DFT results

According to v2-sregTM, CsCuAlF6 (space group C2) has a largest on-site spin moment of 0.764 Bohr magnetons. At the DFT (PBEsol) level, Ba2CrSbO6 (space group Fm-3m) (-0.75% biaxial strain in the (111) plane) shows a largest on-site spin moment of 2.473 Bohr magnetons, a total energy per atom referenced to zero strain of 1.564 meV/atom and an average in-plane normal stress (+ tensile, − compressive) of -2.618 GPa.